At the rMS-RPBEl level, TiFeN (P4/nmm) shows a heat of formation of -0.99 eV per atom.
At the SevenNet-l3i5 (machine-learned potential) level, VAu7 (I4/mmm) shows a heat of formation of 0.02 eV per atom.
According to optPBE-vdW, Nb<sub>3</sub>C<sub>2</sub> (niobium carbide) (#63) (remark: doubtful: it includes the strain energy of another functional's geometry) has a heat of formation of -0.51 eV per atom.
According to PET-OMat-S (machine-learned potential), Hf<sub>2</sub>Mn<sub>2</sub>N (hafnium manganese nitride) (#65) has a heat of formation of -0.68 eV per atom.
At the TM level, RbTlSc2S4 (P-6m2) shows a heat of formation of -1.67 eV per atom.
According to GGA-PBEsol, Pb2FeTaO6 (P4/mmm) (remark: not the ground state; doubtful) has a heat of formation of -1.84 eV per atom.
At the r²SCAN level, Mg2Sn2P3As (C2) shows a heat of formation of -0.41 eV per atom.
At the HSE level, YBO<sub>2</sub>Se (#36) shows a heat of formation of -2.69 eV per atom.
According to rev-vdW-DF2, W<sub>2</sub>Nb<sub>2</sub>S<sub>7</sub>Te (#156) has a heat of formation of -0.94 eV per atom.
At the MS1 level, Ru<sub>8</sub>Ge (ruthenium germanide) (#139) (remark: doubtful: it includes the strain energy of another functional's geometry) shows a heat of formation of 0.05 eV per atom.
According to RPA@r²SCAN, carbon diselenide (CSe<sub>2</sub>) (#164) has a heat of formation of 1.46 eV per atom.
According to r²SCAN, the Cr-Cu compound CrCu<sub>3</sub> (#139) (remark: not the ground state) has a heat of formation of 0.15 eV per atom.